| compound | system | method | remark | peak cross-section of the O K-edge absorption (1st of 3 peaks) [Mb] | peak cross-section of the O K-edge absorption (2nd of 3 peaks) [Mb] | peak cross-section of the O K-edge absorption (3rd of 3 peaks) [Mb] |
|---|---|---|---|---|---|---|
| amorphous InGaZnO4 with a low mass density of 5.53 g cm⁻³ | O atom (of a hydroxyl; neighbours Ga at 1.91 Å (which has 4 O), Zn at 2.01 Å (4 O), In at 2.41 Å (6 O); H at 0.996 Å; 1.0 Å from the defect) at interstitial H (charge +1; as a hydroxyl; nearest metals Zn at 2.4 Å, Ga at 2.5 Å, Ga at 2.5 Å, In at 2.6 Å and In at 3.0 Å), broadened by 1 eV, energy scale aligned to the experimental peak of ZnO | LAK with a full core hole on r2SCAN geometries | not checked against measurements; a learned potential made the glass | 0.82 | 1.55 | 0.92 |